First-principles data

- a Si vacancy near the interface of SiO2 on 4H-SiC(1-100), 1.9 Å into the 4H-SiC from interface 1, at a site bonded to 4 C: TASK (remark: one site in one model; the same calculation in HSE06 missed its lab check) transition level above valence band of 4H-SiC (-2/-3) 2.69 eV
- gaseous Ga(iPr)2, name: diisopropylgallium: binary-encounter-Bethe (BEB) theory on G0W0 levels//ωB97X-D3(BJ) (remark: not checked against measurements) electron energy at the peak of the ionization cross section 70 eV
- hexagonal La2O3 [P-3m1], Si on La's site next to interstitial H, charge +1, spin 1/2, about C1 symmetry, nucleus: Si with 4 O at 1.64 to 1.67 Å, part of the defect, 4.07 Å from the atom with the most spin: PBEsol on HSE06 geometries (remark: this charge is never the stable one; probably depends on the cell's size; the isotropic part lacks core polarization) isotropic ²⁹Si hyperfine coupling a -13.5 MHz, axial ²⁹Si hyperfine coupling b (A∥ = a + 2b) -0.17 MHz
- wurtzite GaN [P63mc], Fe on Ga's site next to interstitial N, in its lowest form at each charge: r²SCAN (remark: not checked against measurements) relaxation volume (charge -1, Fermi level at the valence band top) 10.0 Å³, relaxation volume (charge -1, Fermi level at the conduction band bottom) 4.2 Å³, slope of the formation energy with tensile biaxial strain in the (001) plane (charge -1, Fermi level at the valence band top) -188 meV/%, slope of the formation energy with tensile strain under uniaxial stress along [100] (charge -1, Fermi level at the valence band top, minimum over orientations) -100 meV/%, slope of the formation energy with tensile strain under uniaxial stress along [100] (charge -1, Fermi level at the valence band top, maximum over orientations) -46 meV/%
- formation of Ti5Si3(s) + 9 SiCl4(g) + 20 SiCl3I(g) + 16 H2(g) from 5 TiI4(g) + 32 SiHCl3(g): optB88-vdW//rev-vdW-DF2 (remark: this method missed its lab check, putting depositions too far uphill) electronic reaction energy 6.15 eV, reaction free energy with each gas at 1 bar (200 °C) 3.02 eV, reaction free energy with each gas at 1 bar (300 °C) 2.49 eV, reaction free energy with each gas at 1 bar (400 °C) 1.95 eV
- Pt on Ru's site in amorphous Ru70Ta30, mean over sites: RPBE on r²SCAN geometries (remark: not checked against measurements; a learned potential made the glass) substitution energy (against bulk Pt and bulk Ru) -0.41 eV
- AlN, Si-on-Al substitution neighboring a Hf-on-Al substitution, lowest formation energy configuration for each q: HSE (remark: not checked against measurements) change in formation energy at a hydrostatic volume change of -1.5% (charge 0) 156 meV, change in formation energy at a hydrostatic volume change of +1.5% (charge 0) -154 meV, change in formation energy at -2% biaxial strain in the (001) plane (charge 0) 240 meV, change in formation energy at +2% biaxial strain in the (001) plane (charge 0) -315 meV, change in formation energy at -1% strain under uniaxial stress along [100] in the most favourable orientation (charge 0) 16 meV, change in formation energy at +1% strain under uniaxial stress along [100] in the most favourable orientation (charge 0) -78 meV
- O vacancy with 2 N in place of 2 O beside it near the interface of amorphous HfO2 on monolayer WS2, distance from interface 1 into the amorphous HfO2: 1.1 Å: TASK (remark: one site in one model; a metastable level in HSE06; involves a charge at which two N have bonded as N2 or its anion; a nearby site is lower; a lower state of another sort isn't counted; the defect moves or rebonds away from this site; includes a wider rearrangement of the stack; the same calculation in HSE06 missed its lab check) transition level above valence band of monolayer WS2 (+5/+4) 1.47 eV